DFT results

Task: estimate the r2SCAN+rVV10 result for an MFM capacitor at V = 0 (film: Pca21 Hf0.5Zr0.5O2 (001), both electrodes: Mo (110)) (8 cation planes thick, ordered alloy, bcc Mo strained to fit the film, abrupt single-domain model, polarization counted from cubic fluorite, with 1/2 F added for each outermost cation at its top interface, at the top electrode) (remark: this method missed its lab check; includes any change in the interface's bonding).
Answer: Δφ_Bn on switching P from pointing toward the electrode to pointing away from it -0.49 eV and effective charge-screening length l_eff -0.038 Å

Q: What does RPBE on r2SCAN+rVV10 geometries give for a shorted capacitor of polar (Pca21) Hf0.5Zr0.5O2 (001) between W(110) electrodes (8 cation planes thick, ordered alloy, bcc W strained to fit the film, abrupt single-domain model, polarization counted from cubic fluorite, with Mo in place of all the outermost cations and 1 O added for each outermost cation at its top interface, at the bottom electrode) (remark: the same calculation in r2SCAN+rVV10 missed its lab check; sensitive to spin; includes any change in the interface's bonding)?
A: The Δφ_Bn on switching P from pointing toward the electrode to pointing away from it is -0.45 eV.